DFT results

When La2CoNiO6 (space group R-3) is calculated with DFT-r2SCAN, the cell volume per atom is 11.3 Å3/atom.
When CaO2 (space group C2/c, No. 15) (+1% [010] uniaxial strain) is calculated with DFT-HSE06, the theoretical lowest direct bandgap is 5.328 eV.
We ran DFT-PBEsol on Ti2Au (space group I4/mmm, No. 139) and found that its enthalpy of formation is -0.37 eV/atom.
We ran GLLB-SC on CdHg2ZnS4 (space group Cm, No. 8) (under uniaxial strain of -1.5% in the [100] direction, other dimensions fixed) and found that its theoretical bandgap energy is 1.23 eV.
We ran DFT-PBEsol on TiRuFeGe (space group F-43m, No. 216) (+1.5% [001] uniaxial strain) (remark: without LO-TO splitting) and found that its highest-frequency Γ mode without LO–TO splitting is 271 1/cm.
We ran DFT-PBEsol on TaHfMo2P4 (space group Pmm2, No. 25) and found that its lowest Γ-point phonon frequency excluding acoustic modes (imaginary reported as negative) is 102.9 1/cm, its total EPC strength λ is 0.254 and its electronic mean free path ℓ at 300 K is 8.403 nm.
We ran DFT-PBEsol on cubic perovskite RbMgCl3 (+1% biaxial strain in (110), no Poisson relaxation) and found that its theoretical lowest direct bandgap is 4.546 eV.
When CaZnAsF (space group P4/nmm, No. 129) is calculated with DFT-HSE06, the theoretical lowest direct bandgap is 1.955 eV.
We ran DFT (LDA) on SnBrI3 (space group P21) and found that its hole effective mass mh* harmonically averaged over directions is 1.101 m0, its G_VRH is 2.72 GPa, its E_Hill is 7.31 GPa and its ν_VRH is 0.343.
When Al2GeS (space group I-42d) is calculated with DFT-PBEsol, the ε(0) is 14.0.
We ran DFT-HSE06 on Zr2NbB6 (space group P6/mmm, No. 191) (remark: doubtful: it includes the strain energy of another functional's geometry) and found that its enthalpy of formation is -1.01 eV/atom.
We ran vdW-DF-C09 on TiV2Ru (space group F-43m, No. 216) and found that its enthalpy of formation is -0.30 eV/atom.
When Ni2CuSn (space group P6_3/mmc, No. 194) is calculated with DFT (LDA), the enthalpy of formation is -0.05 eV/atom.
When Sn3Ge3Si4 (space group R3m) is calculated with DFT-PBEsol (remark: without LO-TO splitting), the highest-frequency Γ mode without LO–TO splitting is 404 1/cm.
When fergusonite YNbO4 (space group C2/c) is calculated with PET-OMAD-S (machine-learned potential), the G_VRH is 64.76 GPa, the E_Hill is 169.8 GPa, the highest Gamma-point phonon wavenumber of the calculated cell is 787.3 1/cm, the ν_VRH is 0.311, the aggregate compressional wave velocity VP is 6.481 km/s and the aggregate shear-wave velocity VS is 3.392 km/s.
When BAl4As4Sb (space group I-4m2, No. 119) is calculated with DFT-PBEsol, the elastic stiffness coefficient c33 is 125.1 GPa, the elastic stiffness coefficient c44 is 48.34 GPa, the ν_VRH is 0.269, the calculated Vickers hardness (empirical relation) is 6.113 GPa, the aggregate compressional wave velocity VP is 5.609 km/s and the aggregate shear-wave velocity VS is 3.152 km/s.